{"compound": "a-SiO2 (4.1 OH/nm²)", "system": "reaction BuCCH → C6H9* + H* (by C-H scission, opening one of the surface's Si-O bonds; BuCCH = 1-hexyne), 1.45 nm² supercell", "method": "optB88-vdW//r²SCAN+rVV10", "remark": "r2SCAN+rVV10 missed its lab check on barriers; a higher saddle may lie on the way; one patch of a glass that a learned potential made; the slab has a lower form", "activation barrier relative to the adsorbed state [eV]": 2.26, "TS energy relative to separated reactants [eV]": 1.12}
{"compound": "bare amorphous InGaZnO4 substrate", "system": "O atom (bonded to H and C, and to Zn of the surface; donating an H bond to O) of intact adsorbed iPrOH, 0.86 nm⁻² coverage", "method": "r²SCAN+rVV10", "remark": "one small patch, and a learned potential made the glass", "bonded O–H distance [angstrom]": 1.01, "bonded O–C distance [angstrom]": 1.46, "r(O_ads–Zn_surf) [angstrom]": 2.01, "hydrogen-bond distance from the donated H to the O acceptor [angstrom]": 1.64, "vertical offset Δz from the highest non-H atom of the pre-adsorption surface [angstrom]": 0.1}
{"compound": "CH2CH adspecies on the Si termination of CoSi2(111)", "method": "rev-vdW-DF2", "shortest adsorbate-to-substrate C–Si bond distance [angstrom]": 1.85, "shortest adsorbate-to-substrate C–Co bond distance [angstrom]": 2.02, "length of the C–H bond in the adsorbed state [angstrom]": 1.10, "internal C-C bond length of the adsorbate [angstrom]": 1.44}
{"compound": "1T-hafnium disulphide", "space_group": "P-3m1", "system": "hafnium-site aluminum", "method": "r²SCAN+rVV10 with HSE06 band edges", "remark": "a further charge may be stable; this method missed its lab check", "maximum stable charge state, q_max [e]": 0.00, "lowest stable defect charge state [e]": -1}
{"compound": "baddeleyite (zirconium oxide)", "system": "complex formed by a fluorine interstitial defect and a hydrogen interstitial defect, charge +1, spin 1/2, about C1 symmetry, nucleus: Zr with 7 O at 2.06 to 2.27 Å, 3.06 Å from the atom with the most spin", "method": "PBEsol on HSE06 geometries", "⁹¹Zr quadrupole coupling constant CQ [MHz]": -22.8, "integrated spin magnetization in the atom's Voronoi volume [electrons]": -0.005}
{"compound": "pre-reaction complex of the gas-phase oxidative addition MoBr4 + NH3 → MoH(NH2)Br4", "system": "spin triplet", "method": "ωB97X-D3(BJ)", "N–H distance (bond broken in the reaction) [angstrom]": 1.02, "Mayer bond order for the nitrogen–hydrogen bond that undergoes cleavage in the reaction": 0.96, "d(Mo–N) for the bond formed by the reaction [angstrom]": 2.27, "Mayer bond order (MBO) of the Mo–N bond created during the reaction": 0.43, "d(Mo–H) for the bond formed by the reaction [angstrom]": 2.79, "Mayer bond order (MBO) of the Mo–H bond created during the reaction": 0.00}
{"compound": "I in place of one Pd atom in the top plane of the Pd(100) surface", "system": "I relaxes off the site", "method": "r²SCAN+rVV10 on rescaled rev-vdW-DF2 geometries", "remark": "the same calculation in rev-vdW-DF2 missed its lab check on pure metals", "I-for-Pd substitutional energy with μ(I) = E(HI, gas) − ½E(H2, gas) and μ(Pd) = E(solid Pd) per atom [eV]": -1.97, "segregation energy relative to the equivalent site 3.9 Å below the surface (negative if this site is favored) [eV]": -2.26}
{"compound": "zinc-blende InP", "space_group": "F-43m", "system": "interstitial Pd, with the pure elements as reservoirs", "method": "HSE06", "remark": "a lower state may be missing; a hybrid suits this metal reservoir poorly; not checked against measurements", "formation energy ΔEf with the Fermi level at the center of the bandgap [eV]": 0.48, "energetically most favorable charge state, Fermi level halfway between VBM and CBM [e]": 0.00, "E_form at the VBM (q = +1) [eV]": 0.34, "E_form at the VBM (q = 0) [eV]": 0.48}
{"compound": "Al7InN8", "space_group": "Cm", "system": "phosphorus interstitial defect, ordered phase of the alloy", "method": "HSE06", "remark": "a lower state may be missing; this method missed its lab check", "lowest stable defect charge state [e]": -1}
{"compound": "sapphire (aluminium oxide)", "system": "aluminum-site antimony, charge -1, spin 1/2, about C3 symmetry, nucleus: O with 3 Al at 1.80 to 1.90 Å, 2.61 Å from the atom with the most spin, mean of 3 alike", "method": "DD-PBE0 on HSE06 geometries", "¹⁷O Fermi contact term [MHz]": -49.1, "axial component of the ¹⁷O hyperfine tensor, (A∥ − A_iso)/2 [MHz]": -7.30, "electric quadrupole interaction constant eQV_zz/h of O-17 [MHz]": 3.00, "integrated spin magnetization in the atom's Voronoi volume [electrons]": 0.058}
{"compound": "SiMe3(NHSiMe3) adsorbed on bare Si(100), with buckled dimers (p(2×2))", "system": "coverage 0.85 per nm², intact", "method": "r²SCAN+rVV10", "remark": "at best metastable, as a reacted form is lower in r2SCAN+rVV10", "total Bader charge summed over the adsorbate atoms, net of nuclear charge [e]": -0.07, "adsorption-induced change in vacuum level, ΔE_vac [eV]": -1.43}
{"compound": "Mo_2 on 2D hexagonal BN (monolayer)", "system": "lowest total energy among the structures sampled, no cluster-surface reaction", "method": "PBEsol", "remark": "the same calculation in r2SCAN+rVV10 missed its lab check; a cluster changed between flat and heaped in this method; the flat form isn't level", "−E_form per atom of the adsorbed cluster, relative to isolated adatoms (positive = stable) [eV]": 2.33, "energy to remove one atom from the cluster as an isolated adatom [eV]": 4.66, "ΔE per atom relative to bulk metal [eV]": 4.64, "per-atom atomisation energy of the adsorbed cluster into gas-phase atoms, leaving the clean slab [eV]": 2.48}